Computed values

monoclinic HfO2 (space group #14), P-for-O substitution (P(O)), 3-fold O site, q = +5, relaxed to an off-site P_i–V_O-like geometry by PBEsol -> closest P···O contact distance among O atoms adjacent to P or to its site before relaxation 1.58 angstrom, P–O bond-stretching force constant (closest O atom among the neighbours of P and of its original site) 26.5 eV/Å², phosphorus–oxygen separation (2nd closest O atom neighbouring P or its initial position) 1.60 angstrom, P–O stretching force constant for the 2nd nearest O atom among the neighbors of P and of its initial site 24.8 eV/Å², interatomic distance from P to its 3rd nearest O among the neighbours of P and of its original site 1.65 angstrom, radial force constant for the 3rd shortest P–O contact (counting O atoms neighbouring P or its unrelaxed site) 17.8 eV/Å²
β-Ga2O3 (space group #12), P-for-Ga substitution (P(Ga)), tetrahedrally coordinated Ga site, charge state +2 by HSE06 -> phosphorus–oxygen distance for the 2 closest oxygen neighbors 1.54 angstrom, P–O stretching force constant for the 2 nearest O neighbors 29.0 eV/Å², 3rd to 4th shortest P–O interatomic distance 1.56 angstrom, P–O bond-stretching force constant k (3rd–4th closest O atoms) 26.0 eV/Å²
argutite (GeO2), P-for-Ge substitution (P(Ge)), defect charge of +1 by HSE06 -> phosphorus–oxygen distance for the 4 closest oxygen neighbors 1.72 angstrom, P–O stretching force constant for the 4 nearest O neighbors 5.0 eV/Å², P–O distance (5th to 6th nearest O atoms) 1.78 angstrom, P–O stretching force constant for the 5th to 6th nearest O atoms -0.5 eV/Å²